| Formula | Symmetry | Case | Method | Remark | Result |
|---|---|---|---|---|---|
| Cs2I6PbSn | P4/m | -1% biaxial strain in the (001) plane | PBEsol | - | elastic strain energy 1.051 meV per atom; half-trace of the in-plane stress tensor (compression negative) -0.349 GPa |
| zinc-blende GeSi | F-43m | +1.8% shear strain between [110] and [001] | GFN1-xTB (tight binding) | - | elastic strain energy 1.200 meV per atom; shear component of the stress tensor 0.876 GPa |
| InMo3Se3 | P63/m | +3% uniaxial strain along [11-20], other dimensions held | PET-OMat-S (machine-learned potential) | - | elastic strain energy 1.724 meV per atom; uniaxial normal stress (compression negative) 0.761 GPa |
| IrMoO5 | Amm2 | +1.2% biaxial strain in the (001) plane | MACE-MPA-0 (machine-learned potential) | - | elastic strain energy 4.834 meV per atom; half-trace of the in-plane stress tensor (compression negative) 4.611 GPa |
| HfPt3Se8 | - | atomically thin sheet, +2.4% biaxial strain in its plane | PET-OMat-S (machine-learned potential) | - | elastic strain energy 9.720 meV per atom; mean in-plane 2D stress (positive = tensile) 1.582 N/m |
| NbTi3O8 | C2/m | -0.75% biaxial strain in the (001) plane | PET-OMat-S (machine-learned potential) | - | elastic strain energy 1.133 meV per atom; half-trace of the in-plane stress tensor (compression negative) -2.223 GPa |
| Al6Ni5Pd | C2/m | +1.5% biaxial strain in the (010) plane | SevenNet-l3i5 (machine-learned potential) | - | elastic strain energy 1.507 meV per atom; half-trace of the in-plane stress tensor (compression negative) 1.374 GPa |
| cubic STO | - | +1.5% uniaxial strain along [111] | SCAN | doubtful: it includes the strain energy of another functional's geometry | elastic strain energy -2.304 meV per atom |